{"formula": "antipolar Pbca HfO2 (210) slab in vacuum (12 cation layers)", "case": "Miller indices referred to a 10.0 × 5.2 × 5.0 Å cell, clean surface", "xc": "r2SCAN+rVV10", "remark": "not checked against measurements; the k-mesh can miss a band edge", "VBM depth below the mean vacuum level of the two faces [eV]": 5.90, "electron affinity referenced to the mean vacuum level of the two surfaces [eV]": 1.64, "theoretical energy band gap (counting any surface states) [eV]": 4.27}
{"formula": "free-standing (100) slab of monoclinic (P21/c) ZrO2 with 8 cation layers", "case": "zero adsorbate coverage", "xc": "one-shot HSE06 on r2SCAN+rVV10 orbitals and geometries", "remark": "this method missed its lab check; the k-mesh can miss a band edge", "mean bulk-based ionization potential (IP) of the top and bottom surfaces [eV]": 8.50}